First-principles data

We ran DFT (r2SCAN) on orthorhombic VRuAs in Pnma, #62 and found that its largest site-resolved magnetic moment is 1.82 μ_B, its μ_0M is 0.00 T, its unsigned degree of spin polarisation at E_F is 0.0 % and its energy of the lowest non-ferromagnetic order relative to the ferromagnetic state is -99 meV per magnetic atom.